Calculated properties

Q: What does DFT-r2SCAN give for Cd5(AsO4)3Cl (P63/m)?
A: The gap slope with pressure is 66.0 meV/GPa, the calculated gap slope with log volume is -6.12 eV, the calculated least direct gap slope with log volume is -6.12 eV and the hydrostatic bulk modulus is 92.8 GPa.

Task: estimate the DFT-r2SCAN result for half-Heusler SnIrTi.
Answer: site moments (Ti) 0.60 μB and site moments (Sn) 0.04 μB

Q: What does r2SCAN+rVV10 give for C7H3O2N2Cl (P-1)?
A: The hole mass (at 21° from [10−1]) is 2.1 m_e and the hole mass (at 18° from [101]) is 3.0 m_e.

Q: What does DFT-r2SCAN give for lithium monophosphide (P21/c)?
A: The mean Bader charge (Li) is 0.88 e and the mean Bader charge (P) is -0.88 e.

Q: What does r2SCAN+rVV10 give for C10H12Cu2N10O2 (P21/c)?
A: The mean Bader basin volume (Cu) is 10.8 Å³, the mean Bader basin volume (C) is 7.0 Å³, the mean Bader basin volume (O) is 15.8 Å³, the mean Bader basin volume (N) is 16.0 Å³ and the mean Bader basin volume (H) is 5.2 Å³.

Task: estimate the DFT-r2SCAN result for CuMg4Y (Pmma).
Answer: states at the Fermi level 0.49 per eV per atom

Q: What does r2SCAN+rVV10 give for CuInPoSe (I212121)?
A: The wavelength (dip in reflectance) is 470 nm and the reflectance (dip in reflectance) is 29 %.

Task: estimate the DFT-r2SCAN result for CuCe2Ge6 (Amm2).
Answer: formation energy -0.46 eV/atom

Task: estimate the r2SCAN+rVV10 result for C4H5N3 (Cmc21).
Answer: hole mass (along c) 12 m_e and hole mass (along b) 42 m_e

Q: What does DFT-r2SCAN give for Ni2GdCaP2 (P63/mmc)?
A: The states at the Fermi level is 0.34 per eV per atom.

Q: What does r2SCAN+rVV10 give for Mg3Tl5Br12 (P-62m)?
A: The states at the Fermi level per eV per atom of its element (Tl 6s) is 0.42, the states at the Fermi level per eV per atom of its element (Tl 6p) is 0.020 and the states at the Fermi level per eV per atom of its element (Br 4p) is 0.33.

Task: estimate the r2SCAN+rVV10 result for tellurium dibromide (P1).
Answer: distance to the next valence band 0.59 eV

Q: What does r2SCAN+rVV10 give for C18H30CdN4O6S2 (P-1)?
A: The electrons per atom (filled shells, N 2p) is 3.8, the band centre from the valence band top (filled shells, N 2p) is -4.71 eV, the electrons per atom (filled shells, H 1s) is 0.7, the band centre from the valence band top (filled shells, H 1s) is -5.56 eV, the electrons per atom (filled shells, Cd 4d) is 10 and the band centre from the valence band top (filled shells, Cd 4d) is -6.42 eV.

Q: What does DFT-r2SCAN give for Zn5AgNi2Mg2 (P4/mbm)?
A: The electrons per atom (filled shells, Ni 3d) is 9.1, the band centre from the Fermi level (filled shells, Ni 3d) is -1.87 eV, the electrons per atom (filled shells, Ag 4d) is 9.9, the band centre from the Fermi level (filled shells, Ag 4d) is -5.47 eV, the electrons per atom (filled shells, Zn 3d) is 10 and the band centre from the Fermi level (filled shells, Zn 3d) is -7.71 eV.

Task: estimate the r2SCAN+rVV10 result for C12S2Cl10 (C2/c).
Answer: hole mass (along [101]) 2.1 m_e and hole mass (along b) 3.7 m_e

Task: estimate the r2SCAN+U result for Fe7O8 (P-1).
Answer: formation energy -1.47 eV/atom

Q: What does r2SCAN+rVV10 give for Sn2GeS4 (P21/m)?
A: The calculated least direct gap is 1.73 eV and the calculated band gap with spin-orbit coupling is 1.27 eV.

Task: estimate the DFT-r2SCAN result for In2AgY3 (P-3m1).
Answer: volume 25.8 Å³/atom

Task: estimate the DFT-r2SCAN result for Zn2IrCa (Cmcm).
Answer: colour CIELAB (L*) 83, colour CIELAB (a*) -1, colour CIELAB (b*) 2 and colour CIELAB (C*) 2

Task: estimate the DFT-r2SCAN result for Zn4Ga5Al2 (Immm).
Answer: colour CIELAB (L*) 94, colour CIELAB (a*) 0.00, colour CIELAB (b*) -1 and colour CIELAB (C*) 1

Q: What does r2SCAN shifted to the HSE06 gap give for Cu3LuBa2O6 (P4/mmm)?
A: The refractive index at long wavelengths is 2.19, the electronic permittivity is 4.79, the refractive index at 589 nm is 2.31, the birefringence at long wavelengths is 0.327, the birefringence at 589 nm is 0.434 and the onset of direct absorption at 1 per μm is 3.12 eV.

Q: What does DFT-r2SCAN give for monoclinic cesium bisulfate?
A: The electrons per atom (filled shells, O 2p) is 4.9 and the band centre from the valence band top (filled shells, O 2p) is -2.71 eV.

Q: What does DFT-r2SCAN give for SnNbHfC (P63mc)?
A: The formation energy is -0.65 eV/atom.

Task: estimate the r2SCAN+SOC result for Pt2PdMn (I4/mmm).
Answer: magnetic anisotropy constant 8.08 MJ/m³ and magnetic anisotropy energy 3.0 meV per magnetic atom

Q: What does DFT-r2SCAN give for AgMnLa2C (P4/mmm)?
A: The field gradient Vzz (La) is -30.9 ×10²¹ V/m², the field gradient's asymmetry (La) is 0.02, the quadrupole coupling size (La) is 154 MHz, the highest NQR line (La) is 32.9 MHz, the field gradient Vzz (Mn) is -19.8 ×10²¹ V/m² and the field gradient's asymmetry (Mn) is 0.00.

Task: estimate the DFT-r2SCAN result for Rb2ThF6 (P-62m).
Answer: electron density of states mass 2.1 m_e, effective density of conduction states at 300 K 7.7e+19 per cm³, distance to the next conduction band 0.49 eV, hole mass 11 m_e, hole density of states mass 23 m_e and effective density of valence states at 300 K 2.8e+21 per cm³

Task: estimate the DFT-r2SCAN result for Pt3Pd2Rh (P4/mmm) (remark: metallic, and in good metals electrons carry most of the heat).
Answer: bulk over shear modulus 2.92, longitudinal sound speed 4.45 km/s, transverse sound speed 2.15 km/s, mean sound speed 2.42 km/s, Debye temperature 293 K and minimum lattice thermal conductivity 0.80 W/(m K)

Q: What does DFT-r2SCAN give for Ir2Zr (I41/amd)?
A: The states at the Fermi level is 0.52 per eV per atom.

Task: estimate the DFT-r2SCAN result for Ga2Rh4Mg5 (P-1).
Answer: elastic constant (C44) 59.7 GPa, elastic constant (C55) 50.5 GPa, elastic constant (C66) 28.1 GPa, elastic constant (C14) -10.0 GPa, elastic constant (C15) -7.7 GPa and elastic constant (C16) -6.4 GPa

Task: estimate the DFT-r2SCAN result for GaIr4La2Sb3 (P-4m2).
Answer: states at the Fermi level per eV per atom of its element (Sb 5p) 0.26

Q: What does DFT-r2SCAN give for double perovskite RuGdSr2O6?
A: The electron mass (at 3° from the normal to the ab plane) is 0.58 m_e, the electron mass (along b) is 1.1 m_e and the electron mass (at 3° from a) is 1.2 m_e.

Q: What does DFT-r2SCAN give for Mg3NiPd12 (P4/mmm)?
A: The resistivity times mean free path along worst axis is 11.4 ×10⁻¹⁶ Ω m² and the spin polarisation of current is 23 %.